{"compound": "[Ru(NH3)4(H2O)2]³⁺ complex in water", "system": "geometry: octahedral, multiplicity: 2", "method": "B3LYP-D4/C-PCM with 12 explicit outer waters", "mean length of the Ru–ammine bonds [Å]": 2.103, "average Ru–OH₂ bond length [Å]": 2.060, "number of solute–outer water hydrogen bonds with the solute as donor": 10, "no. of H-bonds accepted from outer H₂O": 0.00}
{"compound": "aqueous [Ru(NH3)2(H2O)4]³⁺", "system": "octahedral, doublet", "method": "B3LYP-D4/C-PCM with 12 explicit outer waters", "mean length of the Ru–ammine bonds [Å]": 2.080, "average Ru–OH₂ bond length [Å]": 2.071, "number of solute–outer water hydrogen bonds with the solute as donor": 12, "no. of H-bonds accepted from outer H₂O": 1}
{"compound": "[RuO(NH3)(H2O)4]2+ (solvent: water)", "system": "octahedrally coordinated, triplet spin state", "method": "B3LYP-D4/C-PCM with 12 explicit outer waters", "mean length of the Ru–ammine bonds [Å]": 2.092, "mean bond length ⟨Ru–O_oxo⟩ [Å]": 1.750, "average Ru–OH₂ bond length [Å]": 2.120, "number of solute–outer water hydrogen bonds with the solute as donor": 9, "no. of H-bonds accepted from outer H₂O": 1}